Calculated properties

We ran r2SCAN molecular dynamics on one impact of a neutral 50 eV Ar atom on bare Si0.5Ge0.5(100), with buckled dimers (p(2×2)) (incident along the normal, aimed at a point 0.1 Å from the middle of the widest gap between the top atoms, on a line that passes 0.51 Å from Ge 2.9 Å below the top and 1.52 Å from Ge 4.3 Å below the top, slab at 0 K) (remark: one trajectory, not a mean) and found that its minimum projectile–Ge separation during the impact is 1.40 Å, its minimum projectile–Si separation during the impact is 1.82 Å, its highest recoil energy among the slab's silicon atoms is 8.92 eV and its highest recoil energy among the slab's germanium atoms is 23.66 eV.